First-principles data

According to rev-vdW-DF2, solid Fe(C5H4Cl)2 (C5H4Cl has SMILES Clc1cc[cH-]c1) (molecular crystal, space group C2/c, 2 formula units per primitive cell) has a Fe-C bond length (avg.) of 2.035 angstrom, a minimum intermolecular Cl–H distance of 2.84 angstrom, a minimum intermolecular Cl–C distance of 3.53 angstrom, a shortest intermolecular d(C···C) of 3.51 angstrom and a minimum intermolecular Fe–C distance of 4.39 angstrom.
According to rev-vdW-DF2, solid Fe(C10H14N)2 (C10H14N has SMILES c1cc[c-](CN2CCCC2)c1) (molecular crystal, space group Pbcn, 4 formula units per primitive cell) has a Fe-C bond length (avg.) of 2.036 angstrom, a minimum intermolecular N–H distance of 2.42 angstrom, a minimum intermolecular C–H distance of 2.75 angstrom and a shortest intermolecular d(H···H) of 2.26 angstrom.